{"compound": "YNiIn", "space_group": "P-62m, No. 189", "method": "r²SCAN", "density [g/cm³]": 7.26, "energy above competing phases [meV/atom]": 3, "cohesive energy [eV/atom]": 4.27, "states at Fermi level [per eV per atom]": 0.88}
{"compound": "Ba2PdGa7", "space_group": "P-4m2, No. 115", "method": "r²SCAN", "density [g/cm³]": 6.54, "energy above competing phases [meV/atom]": 22, "cohesive energy [eV/atom]": 3.35, "states at Fermi level [per eV per atom]": 0.47}
{"compound": "SrRhGe2", "space_group": "Cmcm, No. 63", "method": "r²SCAN", "density [g/cm³]": 6.60, "energy above competing phases [meV/atom]": 49, "cohesive energy [eV/atom]": 4.44, "states at Fermi level [per eV per atom]": 0.45}
{"compound": "Sn4SbTe3", "space_group": "R-3m, No. 166", "method": "optB86b-vdW", "density [g/cm³]": 6.54, "energy above competing phases [meV/atom]": 23, "states at Fermi level [per eV per atom]": 0.52}
{"compound": "L21 Cu2ZrIn", "method": "r²SCAN", "density [g/cm³]": 8.49, "energy above competing phases [meV/atom]": -27, "cohesive energy [eV/atom]": 4.25, "states at Fermi level [per eV per atom]": 0.32}
{"compound": "rock salt ZrSe", "space_group": "Fm-3m, No. 225", "method": "r²SCAN", "density [g/cm³]": 6.89, "energy above competing phases [meV/atom]": 388, "cohesive energy [eV/atom]": 5.27, "states at Fermi level [per eV per atom]": 0.77}
{"compound": "scandium monoxide", "space_group": "Pmmn, No. 59", "method": "r²SCAN", "density [g/cm³]": 3.52, "energy above competing phases [meV/atom]": 76, "cohesive energy [eV/atom]": 6.57, "states at Fermi level [per eV per atom]": 0.21}
{"compound": "YScSe2", "space_group": "R3m, No. 160", "method": "r2SCAN+rVV10", "density [g/cm³]": 5.48, "energy above competing phases [meV/atom]": 12, "cohesive energy [eV/atom]": 5.42, "states at Fermi level [per eV per atom]": 0.25}
{"compound": "Ba3Ga3Si", "space_group": "Imm2, No. 44", "method": "r²SCAN", "density [g/cm³]": 4.82, "energy above competing phases [meV/atom]": 28, "cohesive energy [eV/atom]": 3.27, "states at Fermi level [per eV per atom]": 0.47}
{"compound": "MgFeSi2O6", "space_group": "C2/c, No. 15", "method": "r2SCAN+U", "density [g/cm³]": 3.47, "energy above competing phases [meV/atom]": 32}
{"compound": "Cu2B2Se3S", "space_group": "C2", "method": "r2SCAN+rVV10", "density [g/cm³]": 5.43, "energy above competing phases [meV/atom]": 33, "cohesive energy [eV/atom]": 4.24}
{"compound": "Ag6MoCl12", "space_group": "R-3", "method": "r²SCAN", "density [g/cm³]": 4.27, "energy above competing phases [meV/atom]": 6, "cohesive energy [eV/atom]": 2.76, "states at Fermi level [per eV per atom]": 0.16}
{"compound": "MgGaO(BO3)", "space_group": "Pnma, No. 62", "method": "r2SCAN+rVV10", "density [g/cm³]": 4.30, "energy above competing phases [meV/atom]": -4, "cohesive energy [eV/atom]": 5.85}
{"compound": "rock salt lanthanum monoxide", "space_group": "Fm-3m, No. 225", "method": "r²SCAN", "density [g/cm³]": 7.54, "energy above competing phases [meV/atom]": 13, "cohesive energy [eV/atom]": 6.44, "states at Fermi level [per eV per atom]": 0.52}
{"compound": "Ti2NbSnN", "space_group": "Cmcm, No. 63", "method": "r²SCAN", "density [g/cm³]": 7.00, "energy above competing phases [meV/atom]": 53, "cohesive energy [eV/atom]": 5.71, "states at Fermi level [per eV per atom]": 0.58}
{"compound": "Cs2MgSnTe4", "space_group": "I-42m, No. 121", "method": "r²SCAN", "density [g/cm³]": 4.74, "energy above competing phases [meV/atom]": -9, "cohesive energy [eV/atom]": 2.87}
{"compound": "Ba2SnTe3", "space_group": "C2/c", "method": "r2SCAN+rVV10", "density [g/cm³]": 5.35, "energy above competing phases [meV/atom]": 51, "cohesive energy [eV/atom]": 4.02}
{"compound": "La2Pd6Sb", "space_group": "Fm-3m, No. 225", "method": "r²SCAN", "density [g/cm³]": 9.32, "energy above competing phases [meV/atom]": 79, "cohesive energy [eV/atom]": 4.68, "states at Fermi level [per eV per atom]": 0.64}
{"compound": "Sc5O2", "space_group": "C2/c, No. 15", "method": "r²SCAN", "density [g/cm³]": 3.65, "energy above competing phases [meV/atom]": 49, "cohesive energy [eV/atom]": 5.47, "states at Fermi level [per eV per atom]": 0.17}
{"compound": "HfGeVO6", "space_group": "P2/c", "method": "r2SCAN+U", "density [g/cm³]": 7.35, "energy above competing phases [meV/atom]": 33}
{"compound": "CaGe4O9", "space_group": "C2", "observed": "CaGe4O9 (hexagonal): density = 4.61 g/cm³", "method": "r2SCAN+rVV10", "density [g/cm³]": 4.69, "energy above competing phases [meV/atom]": 48, "cohesive energy [eV/atom]": 5.26}
{"compound": "MoSi2-type Ti2Zn", "space_group": "I4/mmm, No. 139", "method": "rev-vdW-DF2", "density [g/cm³]": 5.58, "energy above competing phases [meV/atom]": 4, "states at Fermi level [per eV per atom]": 1.09}
{"compound": "Mn2FeSn3", "space_group": "Cmmm, No. 65", "method": "r²SCAN", "density [g/cm³]": 7.47, "energy above competing phases [meV/atom]": 18, "cohesive energy [eV/atom]": 3.50, "states at Fermi level [per eV per atom]": 0.38}
{"compound": "GdRhTe", "space_group": "Pnma, No. 62", "method": "r²SCAN", "density [g/cm³]": 9.80, "energy above competing phases [meV/atom]": 108, "cohesive energy [eV/atom]": 5.01, "states at Fermi level [per eV per atom]": 0.18}
{"compound": "BaZn2Si2O7", "space_group": "Cmcm, No. 63", "method": "r²SCAN", "density [g/cm³]": 4.30, "energy above competing phases [meV/atom]": -3, "cohesive energy [eV/atom]": 5.51}
{"compound": "BaNi3V2O8(OH)2", "space_group": "R-3m, No. 166", "method": "r2SCAN+U", "density [g/cm³]": 4.60, "energy above competing phases [meV/atom]": -14}
{"compound": "La4Ni3Sb8", "space_group": "I-42m", "method": "r2SCAN+rVV10", "density [g/cm³]": 7.35, "energy above competing phases [meV/atom]": 15, "cohesive energy [eV/atom]": 4.51, "states at Fermi level [per eV per atom]": 0.52}
{"compound": "TmAgTe2", "space_group": "P-42_1m, No. 113", "observed": "density = 7.78 g/cm³ (tetragonal, AgGdTe2 type, X-ray)", "method": "r²SCAN", "density [g/cm³]": 7.63, "energy above competing phases [meV/atom]": 5}
{"compound": "TmBi2O4Cl", "space_group": "P4/mmm", "method": "r2SCAN+rVV10", "density [g/cm³]": 8.85, "energy above competing phases [meV/atom]": -74}
{"compound": "Ag3TaS4", "space_group": "P-43m", "method": "r²SCAN", "density [g/cm³]": 4.67, "energy above competing phases [meV/atom]": -20, "cohesive energy [eV/atom]": 4.12}
{"compound": "SrPtIn4", "space_group": "Cmcm, No. 63", "method": "r2SCAN+rVV10", "density [g/cm³]": 8.50, "energy above competing phases [meV/atom]": -9, "cohesive energy [eV/atom]": 3.72, "states at Fermi level [per eV per atom]": 0.32}
{"compound": "EuF2", "space_group": "Fm-3m", "observed": "density = 6.5 g/cm³ (cubic)", "method": "r²SCAN", "density [g/cm³]": 6.44, "energy above competing phases [meV/atom]": -78, "cohesive energy [eV/atom]": 5.40}